DFT results

A C atom (bonded to O and S, and to N of the surface) of intact adsorbed COS on pristine TiN(100) (coverage = 0.86/nm2) was studied in r2SCAN+rVV10, where its length of the C–O bond equals 1.28 Å, its length of the C–S bond equals 1.72 Å, its length of the C-N bond to the substrate equals 1.39 Å and its vertical distance above the highest heavy atom of the adsorbate-free surface equals 1.4 Å. Within r2SCAN+rVV10, a C atom (in C12H10Co2O6; bonded to O, C and 2 Co) of reacted dicobalt hexacarbonyl tert-butylacetylene (rearranged) on bare monoclinic-phase ZrO2 (-111) substrate (coverage = 0.75/nm2) (remark: other products may be lower) is found to have a length of the C–O bond of 1.24 Å, a d_C-C of 1.45 Å, a shortest C–Co bond length of 1.99 Å, a d_max(C–Co) of 2.31 Å and a vertical distance above the highest heavy atom of the adsorbate-free surface of 1.9 Å. A complex of carbon substituting for oxygen and fluorine substituting for oxygen in HfO2 (space group Pca2_1) (net charge +1, oxygen site of coordination number 3, defect symmetry C1) was studied in HSE06 at r2SCAN's lattice (remark: the structure may be metastable in r2SCAN), where its C-O bond distance at the defect in the 96-site cell with one k-point equals 1.578 Å and its mean F–Hf distance over 2 neighbors of the defect F atom in a 96-site cell with one k-point equals 2.177 Å.